Calculated properties

1. Ga4 Hg1 Sb4 Te1 in Cm: DFT (r2SCAN) G 29 GPa, Young's modulus E 72 GPa
2. Co1 Si2 Ta2 in C2/m: DFT (r2SCAN) G 128 GPa, Young's modulus E 325 GPa
3. HfVGe in I4/mmm, (114) surface: DFT (r2SCAN) work function Φ 3.99 eV
4. Na1 O7 V3 in Pmmn, gap: HSE06, wavelength: 193, period: 100, width: 30, height: 150: r2SCAN+U with the gap of HSE06, with independent particles film refractive index at 193 nm 2.59, film extinction coefficient at 193 nm 0.75
5. Ga1 Hf2 Sb3 in P-4m2: Meep, on r2SCAN wire-grid polarisation extinction ratio for 365 nm light 46.2 dB, TM transmittance of the wire-grid polarizer at 365 nm 61 %
6. farringtonite-type Co3(PO4)2: r2SCAN+U theoretical density 3.80 g/cc, energy relative to competing phases -46 meV/atom; vs lab value: density = 3.8 g/cm³ (monoclinic)
7. K2 Mg3 S4 in P2/c: DFT (r2SCAN) G 8 GPa, Young's modulus E 22 GPa
8. CuPt-ordered Ga0.5Al0.5As: fully quasi-harmonic phonons in HSE06 (with r2SCAN's k-mesh correction) average linear thermal expansion coefficient at room temperature (HSE06, full QHA) 5.2 ×10⁻⁶ K⁻¹
9. As1 Cu1 Te1 in Pnma: r2SCAN+rVV10 principal plasma energy ratio ħω_p,mid/ħω_p,max 0.90, solar-weighted absorptance of a planar surface 59 %, visible light transmittance of a film 200 nm thick 0.00 %, plasmonic figure of merit −ε′/ε″ at 555 nm 0.00, 555 nm reflectivity 40 %, reflectivity difference ΔR between polarisations at λ = 555 nm 3 points
10. Na1 Nb1 Se2 in P63/mmc: derived from AMSET without the carriers' screening of phonons (r2SCAN's bands fitted to HSE06's, with spin-orbit coupling), and from the phonons' Boltzmann equation (r2SCAN+rVV10) maximum p-type thermoelectric figure of merit at 600 K (κL scaled from 300 K) 0.322
11. Ag1 Al1 Te4 Zn2 in I-42m: hybrid DFT (HSE06) computed Eg 2.01 eV
12. Na3Sr3Zn in Imm2: DFT (r2SCAN) signed spin polarisation of the current (majority +, minority −) 0.00 %, smallest principal value of the plasma frequency tensor 3.08 eV, intraband plasma frequency maximised over crystal directions 3.85 eV, resistivity–mean free path product 22.4 10⁻¹⁶ Ω m², product of bulk resistivity and mean free path along the most favourable axis 18.6 10⁻¹⁶ Ω m², product of bulk resistivity and mean free path along the least favourable axis 25.4 10⁻¹⁶ Ω m²
13. Ga2SbP in P-4m2: HSEsol computed Eg 0.83 eV
14. NaNdW2O8 in I-4: hybrid DFT (HSE06) (remark: 4f levels left out) computed Eg 5.64 eV
15. La4Cu2O in I4/mmm: r2SCAN+rVV10 magnetic moment per atom 0.00 Bohr magnetons per atom
16. La1 Mo1 N3 in C2/c: DFT (r2SCAN) V/N 16.3 Å³ per atom
17. Ag3 As2 K2 Rb1 in R-3m: Boltzmann equation in r2SCAN+rVV10 off-diagonal share of the lattice thermal conductivity at room temperature from r2SCAN Boltzmann transport 8.23 %, r2SCAN Boltzmann-transport lattice thermal conductivity anisotropy (highest/lowest direction) at room temperature 1.17, minimum over directions of the lattice thermal conductivity κl at room temperature from r2SCAN Boltzmann transport 1.05 W/mK, mean relative spectral width of the phonon modes at room temperature from Boltzmann transport theory at the r²SCAN level 2.67 %, κl,avg (300 K, phonon BTE, r2SCAN) 1.16 W/mK
18. O5 Sc2 Si1 in P-1, (101) surface plane: DFT (r2SCAN) surface energy 1.19 J m-2
19. ordered In1.5Ga0.5O3 in Ia-3: hybrid DFT (HSE06) magnetic moment per atom 0.00 Bohr magnetons per atom
20. fluorite-type YbF2: hybrid DFT (HSE06) computed Eg 1.97 eV
21. Ag1 K1 Pt1 in Imma: DFT (r2SCAN) G 34 GPa, Young's modulus E 88 GPa
22. Mn1 Pt6 Zr1 in P4/mmm: r2SCAN, with independent particles film extinction coefficient at 365 nm 3.41, film refractive index at 365 nm 2.34
23. Be2 Se3 Zn1 in Cc: r2SCAN+rVV10 G 46 GPa, Young's modulus E 114 GPa
24. Hf1 Te3 Tl2 in P21/m: DFT (r2SCAN) a-axis lattice thermal conductivity at room temperature (r2SCAN, phonon BTE) 0.33 W/mK, lattice thermal cond. κ_latt ∥ b (T = 300 K, r2SCAN, Boltzmann eq.) 0.73 W/mK, lattice thermal conductivity along [001] at room temperature obtained by solving the BTE with r2SCAN force constants 0.28 W/mK, MFP below which phonons contribute 50% of κ_lat at room temperature (r²SCAN, BTE) 8.2 nm, isotopically pure average lattice thermal conductivity at room temperature (r2SCAN, BTE) 0.45 W/mK, fractional four-phonon contribution to the inverse lifetime of heat-carrying phonons at room temperature from Boltzmann transport theory at the r2SCAN level 14.3 %